ZrO2 (P42/nmc), Sr on Zr's site by DFT-HSE06 => Sr off-site displacement, q = 0 0.06 Å